With DFT-HSE06, we obtain for Fᵢ in zinc-blende Ge₀.₅Si₀.₅ (ordered cell, defect charge -1) a distance between F and its nearest Si neighbour of 1.87 Å, a F–Si stretching force constant for the nearest Si atom of 1.6 eV/Å², a F–Si distance (2nd to 4th nearest Si atoms) of 2.51 Å, a k_stretch(F–Si) for the 2nd–4th closest Si atoms to F of -0.3 eV/Å², a F-Ge bond length (3 nearest Ge atoms) of 2.73 Å and a stretching force constant between fluorine and each of its 3 nearest germanium atoms of 2.0 eV/Å².
Calculations on F_C in 4H-silicon carbide (P6₃mc) (4H structure, F displaced from the hexagonal carbon site on relaxation, defect charge +1) with DFT-PBEsol (remark: from a small supercell, whose images affect the defect strongly) yield an interatomic distance between F and the closest of the silicon atoms neighboring it or its unrelaxed position of 1.75 Å, a 2nd shortest F–Si distance, counting neighbors of F and of its unrelaxed position of 1.89 Å, a F–Si distance (3rd to 4th nearest Si among the neighbors of F and of its initial site) of 2.49 Å and an interatomic distance between F and the closest of the carbon atoms neighboring it or its unrelaxed position of 2.50 Å.